Mn2SbBi in P-6m2 was studied in SevenNet-0 (machine-learned potential), where its B$_{0}$ equals 50 GPa.
ZnMgSe$_{2}$ in #186 was studied in PET-OMat-S (machine-learned potential), where its B$_{0}$ equals 49 GPa.